The reaction O-H* + (O)2BCl* → (O)3B* + HCl (later ligand exchange; following O-H* + BCl3 → O-BCl2* + HCl and then O-H* + O-BCl2* → (O)2BCl* + HCl; the grafted B is bonded to two O and one OH of the surface) on hydroxyl-covered α-Al$_{2}$O$_{3}$(0001) surface bearing 15.3 bridging OH groups nm⁻² (1.37 nm² supercell) was studied in r2SCAN+rVV10, where its H-Cl distance at the transition state (a bond that the reaction forms) equals 1.88 Å, its O-H distance at the transition state (a bond that the reaction breaks) equals 1.02 Å, its B-Cl distance at the transition state (a bond that the reaction breaks) equals 2.54 Å and its lower bound on the transition state's imaginary frequency equals 134 cm-1.